InI₂ (No. 52), (001) face, 5.5-Å-thick slab by r²SCAN => conduction band minimum below the vacuum level 3.72 eV
Ce2N2Se (P-3m1), (10-11) surface, 15.1 Å film by r²SCAN => conduction band minimum below the vacuum level 1.69 eV
KClF₂ (No. 166), (112̄0) face, 6.5-Å-thick slab by HSE06 => conduction band minimum below the vacuum level 2.09 eV
AgBS₂, film, in (100) orientation,, slab thickness of about 13 Å, indexed in the ordered cell, S atoms nearest the surface replaced with O by SCAN+rVV10 => conduction band minimum below the vacuum level 4.20 eV
Zr₂Hf₃S₉Te, 2D slab by r²SCAN => conduction band minimum below the vacuum level 5.05 eV
Sc4GeO8 (C2/m), (100) surface, 10.1 Å film by HSE06 => conduction band minimum below the vacuum level 3.65 eV
Ge₃N₄, film, in (0001) orientation,, thickness t ≈ 8 Å by r²SCAN => conduction band minimum below the vacuum level 5.11 eV
M-type GdTaO4 (C2/c), (010) surface, 5.5 Å film by HSE06 => conduction band minimum below the vacuum level 2.37 eV
MgTe (No. 166), 2D slab, N = 3 layers by HSEsol => conduction band minimum below the vacuum level 3.11 eV
HfZrS2Se2, sheet by HISS+SOC (remark: doubtful) => conduction band minimum below the vacuum level 4.85 eV
TeSe (No. 19), (001) face, 5.6-Å-thick slab by LDA => conduction band minimum below the vacuum level 3.83 eV
MgSr₂S₃ (No. 164), (101̄0) face, 7.0-Å-thick slab by TASK => conduction band minimum below the vacuum level 0.95 eV
SbSeCl, sheet by r²SCAN => conduction band minimum below the vacuum level 4.75 eV
ordered In₀.₂₅Al₀.₇₅P (No. 8), (010) face, 3.9-Å-thick slab by LDA => conduction band minimum below the vacuum level 3.93 eV
Bi2Sb2S3Se3 (Pmc21), sheet, 2 layers by r2SCAN+D3(BJ)+SOC (remark: doubtful) => conduction band minimum below the vacuum level 4.59 eV
ThNa₂K₂O₄ (No. 12), (001) face, 21.3-Å-thick slab by r²SCAN => conduction band minimum below the vacuum level 0.72 eV
HfSn2S2Se4, sheet by GGA-PBEsol => conduction band minimum below the vacuum level 5.57 eV
NaKRbSb (No. 216), (110) face, 5.8-Å-thick slab by r²SCAN => conduction band minimum below the vacuum level 1.52 eV
In4Se3S, sheet by HSE06 (remark: doubtful) => conduction band minimum below the vacuum level 4.23 eV
CuLaO₃ (No. 57), (010) face, 12.6-Å-thick slab by r²SCAN => conduction band minimum below the vacuum level 4.01 eV
Ta₂Mn₂O₇ (No. 12), (010) face, 8.9-Å-thick slab by GGA-PBEsol (remark: not the ground state) => conduction band minimum below the vacuum level 3.58 eV
In₂Te₅(II), 2D slab, 1-layer by MS-PBEl => conduction band minimum below the vacuum level 3.85 eV
InAl2AsSb2 (Imm2), (010) surface, 19.4 Å film by GGA-PBEsol => conduction band minimum below the vacuum level 4.29 eV
TiWO₄ (No. 4), (001) face, 15.2-Å-thick slab by r²SCAN => conduction band minimum below the vacuum level 5.87 eV
Tl2SeI4 (I4/mmm), (101) surface, 17.6 Å film by LDA => conduction band minimum below the vacuum level 4.21 eV
ZrTi2Se6, neutral Se vacancy (next to 1 Ti and 2 Zr) in a sheet, 27-atom cell by HSE06 => conduction band minimum below the vacuum level 4.96 eV
Zr₂Sc₂O₇ (No. 12), (010) face, 4.4-Å-thick slab by HSE06 => conduction band minimum below the vacuum level 1.91 eV
ordered InP₀.₇₅Sb₀.₂₅ (No. 160), (112̄0) face, 10.7-Å-thick slab by GGA-PBEsol => conduction band minimum below the vacuum level 4.14 eV
PtSn₂S₆ (No. 12), 2D slab, N = 2 layers by optB86b-vdW => conduction band minimum below the vacuum level 4.98 eV
RhTaBaO₆ (No. 149), (112̄0) face, 7.9-Å-thick slab by HISS => conduction band minimum below the vacuum level 5.45 eV
GaIn₃Se₃S (No. 6), 2D slab, N = 2 layers by r2SCAN+D3(BJ) (remark: doubtful) => conduction band minimum below the vacuum level 4.20 eV
TiS₂I₂ (No. 2), 2D slab, N = 2 layers by HLE17 => conduction band minimum below the vacuum level 6.42 eV